{"formula": "gas-phase dissociative ionization e⁻ + HfCl2(NEtMe) → HfCl(NEtMe)⁺ (rearranged) + Cl + 2 e⁻", "xc": "CCSD(T)//ωB97X-D3(BJ)", "remark": "not checked against measurements", "0 K thermochemical threshold energy [eV]": 11.38}
{"formula": "gas-phase dissociative electron attachment e⁻ + BCl2(Me-amd) → BCl(Me-amd) + Cl⁻", "case": "Me-amd: N,N'-dimethylacetamidinato", "xc": "CCSD(T)//ωB97X-D3(BJ)", "remark": "not checked against measurements", "0 K thermochemical threshold energy [eV]": 0.93}
{"formula": "the gas-phase dissociative electron attachment e⁻ + RuH(hfac)(CO)2 → RuH(CO)2 + hfac⁻", "case": "hfac: hexafluoroacetylacetonato", "xc": "B2GP-PLYP-D3(BJ)//ωB97X-D3(BJ)", "remark": "not checked against measurements", "0 K thermochemical threshold energy [eV]": 0.98}
{"formula": "the gas-phase dissociative electron attachment e⁻ + SbCl2(NEt2) → SbCl(NEt2)⁻ + Cl", "xc": "CCSD(T)//ωB97X-D3(BJ)", "remark": "not checked against measurements", "0 K thermochemical threshold energy [eV]": 1.91}
{"formula": "gas-phase dissociative electron attachment e⁻ + BH(tBu)2 → B(tBu)2 + H⁻", "xc": "CCSD(T)//ωB97X-D3(BJ)", "remark": "not checked against measurements", "0 K thermochemical threshold energy [eV]": 3.66}
{"formula": "gas-phase ion-pair formation e⁻ + IrMe(CO)3 → Ir(CO)3⁻ + CH3⁺ + e⁻", "xc": "CCSD(T)//ωB97X-D3(BJ)", "remark": "not checked against measurements", "0 K thermochemical threshold energy [eV]": 10.06}
{"formula": "the gas-phase dissociative ionization e⁻ + Si(OMe)3(acac) → Si(OMe)3⁺ + acac + 2 e⁻", "case": "acac: acetylacetonato", "xc": "r2SCAN-D4//ωB97X-D3(BJ)", "remark": "not checked against measurements", "0 K thermochemical threshold energy [eV]": 10.42}
{"formula": "the gas-phase dissociative electron attachment e⁻ + MgCp(NHMe) → MgCp + NHMe⁻", "xc": "CCSD(T)//ωB97X-D3(BJ)", "remark": "not checked against measurements", "0 K thermochemical threshold energy [eV]": 2.78}